We ran GGA-PBEsol on Ca₃Sn₂O₇ [I4/mmm, no. 139] (on the lattice of Ca3V2O7) and found that its calculated band gap is 4.41 eV.
We ran PET-OMat-S (machine-learned potential) on Ta₈Re [I4/mmm, no. 139] and found that its C44 is 49.10 GPa, its Poisson's ratio νH in the Hill approximation is 0.386, its polycrystalline longitudinal elastic wave velocity vl is 3.988 km/s, its speed of sound (shear waves, polycrystal) is 1.720 km/s and its ΘD (elastic) is 221.6 K.